Computed values

With ωB97M-V//ωB97X-D3(BJ), we obtain for the homogeneous gas-phase protolytic reaction between Ga(C2H5)3 and PH3 producing Ga(C2H5)2(PH2) and C2H6 a ΔH_r(T = 298 K) of -66.4 kJ mol⁻¹, a molar Gibbs energy change on reaction at 100 °C and a pressure of 1 bar of -67.9 kJ mol⁻¹, a molar Gibbs energy change on reaction at 200 °C and a pressure of 1 bar of -68.8 kJ mol⁻¹, a molar Gibbs energy change on reaction at 300 °C and a pressure of 1 bar of -69.8 kJ mol⁻¹ and a molar Gibbs energy change on reaction at 400 °C and a pressure of 1 bar of -70.7 kJ mol⁻¹.
Calculations on a complex of hafnium-site scandium and hafnium-site zirconium in monoclinic HfO2 [P2_1/c, No. 14] (charge -1, atom: O with 1 Zr at 2.02 Å, 1 Sc at 2.07 Å and 1 Hf at 2.10 Å, 2.0 Å from the defect) with PBEsol ΔSCF on r2SCAN geometries (remark: such values missed their lab check) yield an O 1s BE shift referenced to the same crystallographic site in the pristine host of -0.53 eV and an O 1s XPS chemical shift vs. the mean of all oxygen sites in the defect-free crystal of -0.76 eV.
With HSE06, we obtain for a complex of zirconium-site magnesium and zirconium-site tantalum in monoclinic O2Zr [P2_1/c, No. 14] (charge 0, spin 1/2, about C1 symmetry, nucleus: O with 2 Zr at 2.02 Å and 1 Mg at 2.12 Å, 2.73 Å from the atom with the most spin) (remark: this charge is never the stable one) an isotropic ¹⁷O hyperfine constant A_iso of -5.85 MHz, an axial component of the ¹⁷O hyperfine tensor, (A∥ − A_iso)/2 of -5.76 MHz, an electric quadrupole interaction constant eQV_zz/h of O-17 of 1.06 MHz, a η of 0.20, a Voronoi spin population of the atom of 0.031 electrons and a site-projected net spin of s character (PAW sphere) of 0.001 electrons.
With r2SCAN+rVV10, we obtain for a C atom (bonded to 3 C and Pt) of intact adsorbed Pt(MeCp)Me3 on a-Al2O3 (7.2 F/nm²) (surface coverage 0.90 nm⁻²) (remark: one small patch, and a learned potential made the glass; the surface is metastable, as it has a lower form) a shortest C–C bond length of 1.41 Å, a maximum bond distance r_max(C–C) of 1.49 Å, an internuclear distance of the carbon-platinum bond of 2.37 Å and a vertical offset Δz from the highest non-H atom of the pre-adsorption surface of 0.8 Å.